loss of one H atom from adsorbed CH3CH(CH2)CH3 to the Al/Co-terminated CoAl(110) surface, leaving CH3CH(CH)CH3* and H* by rev-vdW-DF2 → C-H distance in the transition state (breaking bond) 1.65 Å, magnitude of the transition state's imaginary frequency (rigid slab) 696 cm-1, net Bader charge on the adsorbate in the transition state -0.63 e, zero-point correction to the forward barrier -0.09 eV
amorphous SiO2 with 4.1 OH per nm², band of the O-H stretch of hydrogen-bonded OH bonded to Si (the 3rd highest in wavenumber of 3 such; one mode per cell) at the reacting site before the step O-H* + O-Hf(C5H5)(NMe2)2* → (O)2Hf(C5H5)(NMe2)* + HNMe2 (earlier: HfCp(NMe2)3 binds at O-H and loses NMe2 as HNMe2), 1.5 nm² cell by PBEsol (remark: not checked against measurements; one small patch, and a learned potential made the glass; rough, from few k-points) → infrared intensity (per cell, summed over both in-plane directions) 1800 km/mol
rhombohedral germanium telluride (GeTe) (R3m, No. 160), polar rhombohedral structure, in tension along [10-10], other stresses relaxed by r²SCAN (remark: past the peak, where the crystal may have given way) → volume change (at 2.5% tensile strain) 0.4 %
cubic silicon (Si) (Fd-3m, No. 227), Pt substituting for Si at the Lomer dislocation, Burgers vector 1/2⟨110⟩, line along ⟨110⟩, glide plane (001), core structure: 5/7 ring, one defect per 15.4 Å of line by dielectric-dependent r2SCAN hybrid on r2SCAN geometries (remark: the same calculation in r2SCAN missed its lab check; the crystal between the cell's cores is strongly sheared) → binding energy to the dislocation (positive if they attract, charge 0) 1.19 eV
imidazole adsorbed on hydroxylated monoclinic ZrO2(-111), with 4.5 bridging OH per nm², coverage 0.75 per nm², intact by rev-vdW-DF2//r2SCAN+rVV10 (remark: not checked against measurements) → adsorption energy (negative if bound) -1.18 eV
bare Ru(0001) versus amorphous HfO2 with 6.7 OH per nm², initial uptake of (cyclopentadienyl)tris(dimethylamido)hafnium after the inhibitor iodoethane (100 Pa; a full layer wherever it stays), precursor at 10 Pa by transition-state theory on optB88-vdW//r2SCAN+rVV10 (no better than guessing on published processes) (remark: r2SCAN+rVV10 missed its lab check on sticking probabilities; first steps on ideal surfaces, not a film's selectivity; one patch of a glass that a learned potential made; this approach missed its lab check on selectivity; uptake on HfO2 is rough; uptake on Ru(0001) may be too high) → log10 of the uptake rate on Ru(0001) over that on HfO2 (150 °C) -1.6, log10 of the uptake rate on Ru(0001) over that on HfO2 (250 °C) -1.3
wz-GaN with a cation-site Sc concentration of 12.5%, stress-free, one quasi-random Ga42Sc6N48 cell by LDA (remark: not checked against measurements) → electromechanical coupling kt² 3.5 %
an isolated pair of neutral Ti and Au atoms, lowest electronic state found, the interaction energy over the bare nuclei's repulsion by scalar-relativistic r2SCAN (remark: not checked against measurements) → screening function (0.3 Å apart) 0.117, screening function (0.35 Å apart) 0.0912, screening function (0.4 Å apart) 0.0714, screening function (0.45 Å apart) 0.0565, screening function (0.5 Å apart) 0.0454, screening function (0.6 Å apart) 0.0303
splitting of adsorbed Al(N(CH3)2)3I into surface-bound Al(N(CH3)2)3 and one iodine adatom on the aluminum-terminated (110) face of Al3Ta by optB88-vdW//rev-vdW-DF2 (remark: the same calculation in rev-vdW-DF2 missed its lab check) → activation barrier from the adsorbed reactant 0.60 eV
polar Pca2₁ phase of HfO2 doped with N on 3.12% of anion sites and compensated by vacancies on 1.56% of O sites, (001) film at +2% biaxial strain, Hf32O61N2 cell by r2SCAN+rVV10 → effective coordination number of Hf 6.6, mean bond length of Hf 2.145 Å, effective coordination number of O 3.4, mean bond length of O 2.145 Å, effective coordination number of N 3.8, mean bond length of N 2.133 Å
gas-phase dissociative ionization e⁻ + Si(OMe)(OEt) → Si(OEt)⁺ + OCH3 + 2 e⁻ by B2GP-PLYP-D3(BJ)//ωB97X-D3(BJ) (remark: not checked against measurements) → thermochemical threshold energy at 0 K 10.78 eV
Rh(CH2CHCH2)3 adsorbed on Rh(111) precovered with 5.7 NH per nm², 1.57 nm² cell by r2SCAN+rVV10//rev-vdW-DF2 (remark: the same calculation in rev-vdW-DF2 missed its lab check on clean surfaces; the slab's lower magnetic state isn't used) → adsorption energy (negative if bound) -0.90 eV
amorphous InZnO_x (In/Zn = 5/1), H atom (neighbours Zn at 1.65 Å (which has 3 O), In at 1.90 Å (4 O); nearest O at 2.49 and 2.53 Å) at interstitial H (charge -1; as H on metal; nearest metals Zn at 1.6 Å, In at 1.9 Å, In at 2.9 Å, Zn at 3.1 Å and In at 3.5 Å) by HSE06 on r2SCAN geometries (remark: such values missed their lab check, which had only other elements; a learned potential made the glass; usually not the lowest form at this charge) → quadrupole coupling C_Q of ²H 0.053 MHz, field-gradient asymmetry η 0.69
bcc W Σ3 (111)[1-10] symmetric tilt grain boundary containing O solute, one solute atom per 0.70 nm² by RPBE (remark: only its sign in r2SCAN was checked against measurements) → Rice-Wang change in the work of separation per solute atom (negative if embrittling) (solute at its most stable site on either fracture surface) -1.45 eV
polar orthorhombic (Pca21) Hf0.5Zr0.5O2 with Sc on 6.25% of the cation sites and compensating vacancies on 1.56% of the O sites, (001) film at 0% biaxial strain, one quasi-random Hf15Zr15Sc2O63 cell, single domain, axis 1 the long one and 3 along the polarization as counted from fluorite by r²SCAN (remark: not checked against measurements) → elastic constant C11 360 GPa, elastic constant C22 392 GPa, elastic constant C33 393 GPa, elastic constant C23 129 GPa, elastic constant C13 108 GPa, elastic constant C12 140 GPa
an isolated pair of neutral V and Bi atoms, lowest electronic state found, relative to the separate atoms by scalar-relativistic LDA (remark: not checked against measurements; lacks spin-orbit coupling, which matters here) → interaction energy (1.6 Å apart) 14.46 eV, interaction energy (1.8 Å apart) 4.451 eV, interaction energy (2 Å apart) -0.408 eV, interaction energy (2.2 Å apart) -2.351 eV, interaction energy (2.4 Å apart) -2.903 eV
ZnI2(ads) on Mo(110) by detailed balance with unit sticking on r2SCAN+rVV10//rev-vdW-DF2 (remark: the same calculation in rev-vdW-DF2 missed its lab check on binding energies; a bond is so stretched that an adsorbate may be little more than its pieces; some starts fell apart, so it may be short-lived) → log10 of the desorption rate constant in s⁻¹ (200 °C) -25.7, log10 of the desorption rate constant in s⁻¹ (300 °C) -18.5, log10 of the desorption rate constant in s⁻¹ (400 °C) -13.4
cuprite (cuprous oxide), oxygen divacancy (VO–VO), charge 0, atom: Cu with 1 O at 1.96 Å and 3 Cu at 2.45 to 2.46 Å, 1.5 Å from the defect by HSE06 ΔSCF on r2SCAN geometries (remark: such values missed their lab check, which had only other elements; less sure, as charge may have moved towards the hole) → core-level Cu 2p binding-energy shift (relative to the perfect crystal) -0.06 eV
zinc-blende SiGe (F-43m), interstitial C, an ordered alloy, charge +1, C2v symmetry, local vibrational mode: the 3rd highest of 4, mostly of atoms other than the defect's C by PBEsol at r2SCAN's lattice → harmonic wavenumber (64-site cell, one k-point) 430 cm-1
bare (111) face of iridium, (dimethylamino)trimethylsilane adsorbed, 1.02 nm² cell by RPBE//r2SCAN+rVV10 (remark: not checked against measurements) → molecular adsorption energy (negative if bound) 0.67 eV
elementary step BH2N(C(CH3)(NCH(CH3)2))(CH(CH3)2)* → BHN(C(CH3)(NCH(CH3)2))(CH(CH3)2)* + H* over Cu(111) by harmonic transition-state theory on optB88-vdW//rev-vdW-DF2 (remark: the same calculation in rev-vdW-DF2 missed its lab check on barriers) → log10 of the forward rate constant in s⁻¹ (200 °C) 6.7, log10 of the forward rate constant in s⁻¹ (300 °C) 7.8, log10 of the forward rate constant in s⁻¹ (400 °C) 8.7, log10 of the backward rate constant in s⁻¹ (300 °C, per site at unit coverages) 10.5, log10 of the reaction probability per collision from the gas (300 °C) -2.4
GaN (P63mc), slip by 1/3[1-100] on (0001), in the glide set, under 2% compressive biaxial strain in the plane by r²SCAN (remark: not checked against measurements) → unstable stacking fault energy (relaxed only along the normal) 2118 mJ/m², fraction of the slip at the energy's maximum (relaxed only along the normal) 0.5, greatest restoring stress (relaxed only along the normal) 37.72 GPa, fault energy after the whole slip (relaxed only along the normal) 46.0 mJ/m²
amorphous In-Ga-Zn-O (In:Ga:Zn = 1:3:2), 10 O atoms (those within 4 Å of the defect) at interstitial H (charge -1; as H on metal; nearest metals Zn at 1.6 Å, In at 2.1 Å, Ga at 2.4 Å, Ga at 3.1 Å and Ga at 3.2 Å) by r²SCAN (remark: not checked against measurements; a learned potential made the glass; usually not the lowest form at this charge; includes a lasting rearrangement of the glass; without the cell's charged background, about 0.2 eV higher per unit of positive charge) → mean initial-state O 1s binding-energy shift (relative to the same atoms without the defect) -0.09 eV
gas-phase dissociative ionization e⁻ + GeH2Me2 → GeH2Me + CH3⁺ + 2 e⁻ by B2GP-PLYP-D3(BJ)//ωB97X-D3(BJ) (remark: not checked against measurements) → thermochemical threshold energy at 0 K 13.11 eV
clean Cu(111) vs. methylated amorphous SiO2 as a proxy for SiOCH, with Si-CH3 and OH densities of 2.8 and 1.4 nm⁻², initial uptake of bis(cyclopentadienyl)cobalt after the inhibitor (dimethylamino)trimethylsilane (100 Pa; a full layer wherever it stays), precursor at 10 Pa by transition-state theory on rev-vdW-DF2//r2SCAN+rVV10 (no better than guessing on published processes) (remark: this method missed its lab check on sticking probabilities; first steps on ideal surfaces, not a film's selectivity; one patch of a glass that a learned potential made; the slab may have a lower form; this approach missed its lab check on selectivity; uptake on Cu(111) may be too high) → log10 of the uptake rate on Cu(111) over that on SiOCH (150 °C) 14.1, log10 of the uptake rate on Cu(111) over that on SiOCH (250 °C) 11.1, log10 of the uptake rate on Cu(111) over that on SiOCH (350 °C) 9.1
the reaction PH3* → PH2* + H* on Si-terminated Mo3Si(110) by rev-vdW-DF2 → P-H distance in the transition state (breaking bond) 1.91 Å, magnitude of the transition state's imaginary frequency (rigid slab) 394 cm-1, net Bader charge on the adsorbate in the transition state -0.39 e, zero-point correction to the forward barrier -0.10 eV
gas-phase dissociative ionization e⁻ + ZnCpMe → ZnCp⁺ + CH3 + 2 e⁻ by ωB97M-V//ωB97X-D3(BJ) (remark: not checked against measurements) → thermochemical threshold energy at 0 K 10.56 eV
cubic magnesium oxide (MgO) (Fm-3m, No. 225), carbon-on-oxygen substitution (CO), charge +2, spin 1, about C2v symmetry, nucleus: Mg with 5 O at 1.90 to 2.16 Å and 1 C at 2.10 Å, 2.1 Å from the atom with the most spin, mean of 2 alike by r2SCAN on HSE06 geometries (remark: this charge is never the stable one) → quadrupole coupling eQVzz/h of ²⁵Mg 9.66 MHz, net spin on the atom (in its Voronoi cell) 0.038 electrons
vacuum-separated HfO2 (010) slab containing 6 cation planes and constructed from the non-centrosymmetric orthorhombic structure (space group Pca2_1), polar axis c, with 1 × (O replaced by 2 Cl) on each face per 26 Å² cell by r2SCAN+rVV10 (remark: not checked against measurements) → polar displacement in the film's middle as a share of the bulk's (along the bulk's direction) 105 %, polar displacement of the cations relative to the anions in the film's middle (in-plane magnitude) 0.302 Å, polar displacement of the cations relative to the anions in the film's middle (out-of-plane magnitude) 0.000 Å
one F atom replacing one O atom in amorphous In-Ga-Zn oxide (In:Ga:Zn atomic ratio 5:1:6), at an O site originally bonded to In at 1.99 Å, In at 2.19 Å, In at 2.20 Å, In at 2.24 Å by HSE06 (remark: a learned potential made the glass; not checked against measurements; one site in one model) → reaction energy of filling the O vacancy (negative if favourable) (from ½F2, charge 0 when empty and +1 when filled, Fermi level at the conduction band minimum) -3.30 eV, reaction energy of filling the O vacancy (negative if favourable) (from ½F2, charge +2 when empty and +1 when filled, Fermi level at the conduction band minimum) -3.26 eV
zb-Al0.67Sc0.33N with 12.5% of the cations replaced by Zn and 4.17% of the N sites left vacant for charge compensation, stress-free, one quasi-random Al26Sc16Zn6N46 cell by r2SCAN+rVV10 → mean Bader charge of Al 2.48 e, mean Bader charge of Sc 1.86 e, mean Bader charge of Zn 0.94 e, mean Bader charge of N -2.17 e
amorphous Ga-Zn oxide (Ga:Zn = 1:1), Zn atom (bonded to 4 O at 1.88 to 2.08 Å), defect-free, quenched sample 1 by r²SCAN (remark: such values missed their lab check; a learned potential made the glass) → quadrupole coupling C_Q of ⁶⁷Zn 37.4 MHz, field-gradient asymmetry η 0.55